At the optB86b-vdW level, Mg2S6TiZr (R3) (-3% uniaxial strain along [11-20], other dimensions held) shows a calculated smallest direct gap of 1.239 eV.